DFT results

Compound & System & Theory & Remark & Result \\
\hline
dissociation of adsorbed CH3CH2OH into adsorbed CH3CH2O and H on CH3-precovered Ru(0001) (5.9 CH3 per nm²) & A = 1.02 nm² & r2SCAN+rVV10//rev-vdW-DF2 & the same calculation in rev-vdW-DF2 missed its lab check on clean surfaces' barriers & activation energy (Ea) relative to the adsorbed reactant state 0.75 eV; reverse barrier height, Eb,rev, from products at infinite separation on the surface 1.45 eV \\
the reaction CH3CH2I* → CH2CH2I* + H* on Rh(111) precovered with 1.9 (EtCp) per nm² & 1.57 nm² cell & r2SCAN+rVV10//rev-vdW-DF2 & the same calculation in rev-vdW-DF2 missed its lab check on clean surfaces' barriers; the barrier may be too high, as the path starts above the reactants' lowest state; only an estimate, as no saddle converged; the slab's lower magnetic state isn't used; a reactant or product has no intact minimum; further bonds break past the saddle & activation energy (Ea) relative to the adsorbed reactant state 0.91 eV \\
reaction Mo((CH3)3CN)2(N(CH3)2)2* → Mo((CH3)3CN)2(N(CH3)2)* + N(CH3)2* on Mo(321) precovered with 5.4 CH3 per nm² & A = 1.67 nm² & optB88-vdW//rev-vdW-DF2 & the same calculation in rev-vdW-DF2 missed its lab check on clean surfaces' barriers; the layer rearranges into a higher form than its reference, and a lower one may exist; an adsorbed state may be short-lived; the barrier may be far too high, as the path may not begin at the reactant's lowest pose; the saddle has no imaginary mode on a rigid slab; the search may have missed a lower arrangement of the layer & activation energy (Ea) relative to the adsorbed reactant state 0.81 eV \\
HCl(ads) → Cl(ads) + H(ads) on Ni/Si-terminated NiSi(111) with a preadsorbed Cl coverage of 6.9 nm⁻² & A = 1.16 nm² & rev-vdW-DF2 & this method missed its lab check on clean surfaces' barriers & activation energy (Ea) relative to the adsorbed reactant state 0.63 eV; apparent activation energy relative to the gas-phase reactant 0.36 eV; change in apparent activation energy relative to the clean surface, both measured from the gas phase 0.58 eV \\
reaction Ru(Me-amd)2(CO)2* → Ru(Me-amd)2(CO)* + CO* on Al-terminated RuAl(100) precovered with 13.6 H per nm² & 1.61 nm² cell, Me-amd: N,N'-dimethylacetamidinate & optB88-vdW//rev-vdW-DF2 & the same calculation in rev-vdW-DF2 missed its lab check on clean surfaces' barriers; the barrier may be far too high, as the path may not begin at the reactant's lowest pose; the saddle is mainly another motion than the bond's breaking & activation energy (Ea) relative to the adsorbed reactant state 1.59 eV; apparent activation energy relative to the gas-phase reactant -2.21 eV; change in apparent activation energy relative to the clean surface, both measured from the gas phase -0.77 eV \\
decomposition of Si2H6* to SiH3SiH2* + H* on Co/Si-terminated CoSi(100) preloaded with 1.9 (EtCp)/nm² & A = 1.56 nm² & optB88-vdW//rev-vdW-DF2 & the same calculation in rev-vdW-DF2 missed its lab check on clean surfaces' barriers; it may split as it lands & activation energy (Ea) relative to the adsorbed reactant state 0.33 eV \\
Al(CH3)2Cl(ads) → Al(CH3)2(ads) + Cl(ads) on Al3Ti(110) (Al termination, Al precoverage 17.1 nm⁻²) & A = 1.4 nm² & rev-vdW-DF2 & this method missed its lab check on clean surfaces' barriers & activation energy (Ea) relative to the adsorbed reactant state 0.38 eV; apparent activation energy relative to the gas-phase reactant -0.55 eV \\
elementary step CCHC* → CHC* + C* over Ir(211) in the presence of 5.5 preadsorbed O* per nm² & A = 1.09 nm² & optB88-vdW//rev-vdW-DF2 & the same calculation in rev-vdW-DF2 missed its lab check on clean surfaces' barriers & activation energy (Ea) relative to the adsorbed reactant state 1.29 eV; reverse barrier height, Eb,rev, from products at infinite separation on the surface 1.77 eV; change in apparent activation energy relative to the clean surface, both measured from the gas phase 0.85 eV \\